[r²SCAN] P₄Rh₂Sr [I4/mmm], (211) slab: surface energy σ = 0.80 J m-2
[PBEsol] O₁₇Pb₁₂ [P2/m]: enthalpy of formation = -1.01 eV per atom